Simulation summary

formula & symmetry & theory & field gradient Vzz (Y) [×10²¹ V/m²] & field gradient's asymmetry (Y) & field gradient Vzz (Nb) [×10²¹ V/m²] & field gradient's asymmetry (Nb) & quadrupole coupling size (Nb) [MHz] & highest NQR line (Nb) [MHz] \\
\hline
YNb2Ge2 & I4/mmm & r²SCAN & -5.98 & 0.00 & 3.31 & 0.00 & 25.6 & 4.27 \\